{"formula": "tetragonal Cu2PdAuSn2", "sg": "P4/nmm, #129", "xc": "HSE06", "remark": "doubtful: it includes the strain energy of another functional's geometry", "formation enthalpy [eV/atom]": -0.2}
{"formula": "tetragonal Ti2CoCu", "sg": "I4/mmm, #139", "xc": "PBEsol", "formation enthalpy [eV/atom]": -0.1}
{"formula": "PdAuSn4", "sg": "P4/mmm", "xc": "PBEsol", "formation enthalpy [eV/atom]": -0.3}
{"formula": "monoclinic Hg5ZnS4TeSe", "sg": "Pm, #6", "xc": "GAM", "formation enthalpy [eV/atom]": -0.1}
{"formula": "monoclinic Mn3Co2", "sg": "C2/c, #15", "xc": "BEEF-vdW", "remark": "doubtful: it includes the strain energy of another functional's geometry", "formation enthalpy [eV/atom]": 0.1}
{"formula": "AlPS2Se2", "sg": "P1", "xc": "HSE06", "formation enthalpy [eV/atom]": -0.6}
{"formula": "CsSbF4", "sg": "C2", "xc": "LDA", "remark": "doubtful: it includes the strain energy of another functional's geometry", "formation enthalpy [eV/atom]": -2.7}
{"formula": "triclinic SrPtSbAs", "sg": "P-1, #2", "xc": "r2SCAN", "remark": "doubtful: it includes the strain energy of another functional's geometry", "formation enthalpy [eV/atom]": -0.9}
{"formula": "orthorhombic Au2CdSiSe2Te2", "sg": "Fmm2, #42", "xc": "MACE-MPA-0 (machine-learned potential)", "formation enthalpy [eV/atom]": -0.2}
{"formula": "tetragonal ZrTa2Fe3", "sg": "P4/mmm, #123", "case": "FM spin arrangement", "xc": "LDA", "remark": "doubtful: it includes the strain energy of another functional's geometry", "formation enthalpy [eV/atom]": -0.2}
{"formula": "tetragonal Sr2Au2Bi", "sg": "P4/mbm, #127", "xc": "HSE06", "formation enthalpy [eV/atom]": -0.7}
{"formula": "cubic Sr3SiS", "sg": "Pm-3m, #221", "xc": "PBEsol+SOC", "formation enthalpy [eV/atom]": -0.8}